Computed values

[SCAN] (001) InGaAlN3 surface [P2_1], 14.6 Å thick: ionization energy = 6.30 eV